Calculated properties

When monoclinic yttrium aluminum oxide (Y3AlO6) (Cm) is calculated with DFT-PBE (remark: doubtful), the hole effective mass mh* harmonically averaged over directions is 1.367 m0.
We ran DFT-PBEsol on Sc4HfGeSi2O14 (Cm) (on the lattice of In4HfGeSi2O14) (remark: doubtful) and found that its hole effective mass mh* harmonically averaged over directions is 4.157 m0.
When portlandite CaH2O2 is calculated with PBEsol+D3(BJ), the hole effective mass mh* harmonically averaged over directions is 1.224 m0.
We ran DFT (LDA) on Mg2CdSnO4 (Pm) (at 2 GPa) and found that its hole effective mass mh* harmonically averaged over directions is 0.520 m0.
We ran PW91 on triclinic Zn4Sn2SiGeN8 (P1) and found that its hole effective mass mh* harmonically averaged over directions is 0.452 m0.
When rhombohedral ScSbSe2Te (R3m) is calculated with LAK, the hole effective mass mh* harmonically averaged over directions is 0.624 m0.
We ran DFT-r2SCAN on cubic PbZrO3 (Pm-3m) (remark: doubtful) and found that its hole effective mass mh* harmonically averaged over directions is 1.587 m0.
When orthorhombic AuSi2N3 (Cmc21) ((100) in-plane biaxial strain of +2.4%, no out-of-plane cell relaxation) is calculated with DFT-PBEsol (remark: doubtful), the hole effective mass mh* harmonically averaged over directions is 1.006 m0.
We ran r²SCAN+D3(BJ) on cubic perovskite cesium strontium fluoride (remark: doubtful) and found that its hole effective mass mh* harmonically averaged over directions is 1.632 m0.
When tetragonal magnesium lead oxide (MgPb2O3) (P4mm) is calculated with rev-vdW-DF2, the hole effective mass mh* harmonically averaged over directions is 1.833 m0.
When monoclinic magnesium zinc oxide (MgZnO2) (Cm) (uniaxial [010] strain of +4.5%, laterally clamped) is calculated with DFT-PBE, the hole effective mass mh* harmonically averaged over directions is 1.118 m0, the ΔE vs. the undeformed cell is 14.55 meV atom⁻¹ and the σ_uniaxial (tensile > 0) is 8.475 GPa.
When cubic thallium iridium fluoride (Tl3IrF6) (Fm-3m) is calculated with DFT-PBE, the hole effective mass mh* harmonically averaged over directions is 7.203 m0.